Computed values

We ran r2SCAN+rVV10 on FePd8CuNi [Cm] (remark: doubtful: it includes the strain energy of another functional's geometry) and found that its energy of mixing from FePd8Cu2 and FePd8Ni2 in the C2/m structure is 1.931 meV/atom. We ran AM05 on the (010) surface of MgCdHg3Te5 [Imm2] (9.2 Å film) and found that its ionization energy is 5.07 eV. We ran DFT-PBEsol on the Ag_Sn^{0} defect (site 1 of 2) in Ag1 Sb5 Sn4 [I4/mmm, No. 139] (50-atom cell, from the pure elements) and found that its defect formation energy is 0.51 eV. We ran DFT (LDA) on Al8 Ir3 Pt2 Rh3 [Fmm2, No. 42] (remark: doubtful: it includes the strain energy of another functional's geometry) and found that its energy of formation is -1.01 eV/atom. We ran DFT-PBEsol on a neutral Zn vacancy (site 2 of 3) in Cd3Zn3S2Se4 [Pm] (24-atom cell) and found that its calculated widest gap near the Fermi level is 0.931 eV and its calculated gap between filled and empty levels is 0.000 eV. When the Sc_Ag^{0} defect (next to 6 Ag and 8 Sc) in Ag3 Sc2 [I4/mmm, No. 139] (25-atom cell, Sc-rich) is calculated with DFT-PBEsol, the defect formation energy is 0.64 eV. We ran r2SCAN+rVV10 on Al3 Sc5 [I4/mmm, No. 139] and found that its calculated band gap is 0.00 eV. We ran HSE03 on Co2 Fe7(10-10) surface [P-3m1, No. 164] (13.7 Å film) (remark: doubtful: it includes the strain energy of another functional's geometry) and found that its surface energy is 2.37 J/m2.